Simulation summary

## additional H atom in a-W2C, 1.75, 1.84 and 2.12 Å from nearby tungsten atoms, at the highest TS of one cell's lowest-barrier percolating path
r²SCAN results
remark: a learned potential made the glass
magnitude of the imaginary mode of H in a rigid host, lowest of three modes: 780 cm-1
median of the three hydrogen vibration frequencies in the frozen-host approximation: 1209 cm-1
highest of the three normal-mode frequencies of hydrogen in a rigid host: 1866 cm-1